Calculated properties

* zincblende GaSb [F-43m], hydrogen–vacancy defect pair (H_{i}–V_{Ga}), charge -2, atom: Sb with 3 Ga at 2.63 to 2.64 Å, 2.3 Å from the defect: HSE06 ΔSCF on r2SCAN geometries (remark: such values missed their lab check, which had only other elements; one k-point can split like atoms by about 0.3 eV) Sb 3d core-level binding energy shift from the defect-free crystal -0.94 eV
* zincblende SiGe [F-43m], antimony–boron defect pair (Sb_{Si}–B_{Si}), an ordered alloy, charge 0, atom: Sb with 4 Ge at 2.61 to 2.64 Å, part of the defect: PBEsol ΔSCF on r2SCAN geometries (remark: such values missed their lab check, which had only other elements; one k-point can split like atoms by about 0.3 eV) Sb 3d binding energy minus that of antimony substituting for silicon in charge state +1 -0.30 eV
* diamond-cubic Ge, oxygen–antimony defect pair (O_{i}–Sb_{Ge}), at the measured lattice, charge +1, atom: Sb with 4 Ge at 2.58 to 2.63 Å and 1 O at 2.89 Å, part of the defect: r2SCAN ΔSCF (remark: such values missed their lab check, which had only other elements; one k-point can split like atoms by about 0.3 eV) Sb 3d binding energy minus that of antimony substituting for germanium in charge state +1 -0.14 eV, initial-state component of the Sb 3d XPS chemical shift, referenced to antimony substituting for germanium in the +1 charge state -0.14 eV, final-state contribution to the Sb 3d core-level shift relative to Sb on the Ge site in charge state +1 0.00 eV